According to PBE0-D3(BJ) on r²SCAN+rVV10 geometries, the reaction Y-O + H2 → Y-H + H-O of one molecule with one Y-O bond in amorphous phase of Y2O3 (2.28 Å bond (low-product choice), Y attacked with 6 O neighbours, leaving O with 4 Y neighbours at 89°, 100° and 134° to the bond) (remark: not checked against measurements; a learned potential made the glass; the search is unsure in glasses with a metal) has an insertion energy of the intact molecule from the gas phase to a site beside the bond in the empty glass of 0.21 eV.
According to RPBE on rescaled rev-vdW-DF2 geometries, subsurface O_i in Ru(10-10) (10 O adatoms per cell (14.4 nm⁻²), the most weakly bound one moved to its preferred site between 2.15 and 4.3 Å deep while the rest remain adsorbed) (remark: the same calculation in rev-vdW-DF2 missed its lab check on pure metals; reference state: metastable, as a structure with a displaced host atom lies lower) has an energy referenced to oxygen adsorbed on the surface of 0.90 eV.